First-principles data

r²SCAN+SOC gives the (112̄0) facet of barium silicide [P6/mmm] (4.1 Å thick film) a density of states within about 0.2 eV of the Fermi energy of 0.426 states/eV per atom.
DFT-PBEsol predicts that WTiO₄ [Pmmm] has a formation energy from the elements of -2.49 eV/atom.
PET-OMat-S (machine-learned potential) predicts that a neutral Te-on-S antisite defect (next to 3 Sn) in TiSnS₂Te₂ [P3m1] (relative to the pure elements, supercell of 24 atoms) (remark: doubtful: it includes the strain energy of another functional's geometry) has an E_form of 0.56 eV.
DFT-PBEsol gives the (001) surface of Ga2Al2SiO8 [C2/m] (7.4 Å film) a ⟨dNN⟩ of 1.800 Å, an extent of the slab's atomic coordinates along the surface normal of 6.807 Å and a shortest interatomic distance d_min of 1.747 Å.
RPBE gives the (1 0 0) facet of TiNbO₄ [I4̄m2] (5.9 Å thick film) a magnetic moment per atom of 0.04 μ_B/atom.
DFT-PBE predicts that In₃Ga₃Te₅Se [Pm] has a volume of 27.8 Å3/atom.
As measured, InSb (F-43m) has a C11 of 67.2 GPa (zincblende, 298 K) and a C12 of 36.7 GPa (single crystal, 298 K, adiabatic). DFT-PBEsol predicts that indium(III) antimonide (remark: doubtful) has an elastic modulus C11 of 56.35 GPa and an elastic modulus C12 of 35.77 GPa.
PBE+D3(BJ) gives a neutral Fe vacancy in FeNbSe4 [P-6m2] (24-atom cell) (remark: doubtful) an average outward movement of the atoms coordinating the defect site of -0.174 Å and a maximum change in position of a host atom of 0.305 Å.
PBE+D3(BJ) predicts that Sn₂ZnO₃ [P2₁/m] has a lattice parameter a of 6.048 Å, a cell parameter along the b axis of 4.053 Å, a lattice constant c of 8.538 Å, a calculated density of 5.603 g/cm3, a ⟨dNN⟩ of 2.082 Å and a β angle of the conventional unit cell of 96.50 deg.
DFT-PBEsol gives Al₂NP [P3m1] ((0001) biaxial strain ε∥ = -2%, ordered-cell indexing) a lattice parameter a of 3.390 Å and a lattice constant c of 5.840 Å.
DFT-PBEsol predicts that the (0 1 0) facet of hafnium orthosilicate [Cmmm] (9.8 Å thick film) has a CBM depth below vacuum of 5.82 eV.
Experimentally, RbCl (Fm-3m) has a band gap of 8.2 eV (NaCl type). hybrid DFT (HSE06) gives rock-salt rubidium chloride [Fm3̄m] a calculated Eg (direct) of 6.269 eV.